Simulation summary

DFT (r2SCAN) predicts that MgCa₂BaSi₂O₈ in P-3, no. 147 has a magnetization M of 0.00 μB/atom.
DFT (r2SCAN) gives NiThP in P-6m2, no. 187 a magnetization M of 0.15 μB/atom.